H-decorated C_Si near the interface of SiO<sub>2</sub> on Si(001), interface model 3, 3.6 angstroms inside the silicon from interface 1
functional: DFT (r2SCAN)
remark: one site in one model; this method missed its lab check
r(C-H) at charge 0: 1.114 angstrom
harmonic wavenumber of the C-H stretching vibration for charge state 0: 2690 cm-1
anharmonic ν(C-H), q = 0: 2402 cm-1
harmonic C-D stretch wavenumber at charge state 0: 1975 cm-1
anharmonic C-D LVM wavenumber, q = 0: 1827 cm-1